| Formula | System | Method | ⁹Be Fermi contact parameter [MHz] | ⁹Be anisotropic hyperfine parameter b (A∥ = a + 2b) [MHz] | Quadrupole interaction constant eQV_zz/h for ⁹Be [MHz] | Voronoi spin population of the atom [electrons] |
|---|---|---|---|---|---|---|
| h-BN | Be_B–C_N pair, at the measured lattice, charge +1, spin 1/2, about Cs symmetry, nucleus: Be with 3 N at 1.67 to 1.88 Å and 1 C at 1.75 Å, part of the defect, 1.67 Å from the atom with the most spin | DD-PBE0 on HSE06 geometries | 4.21 | 0.47 | 0.37 | 0.017 |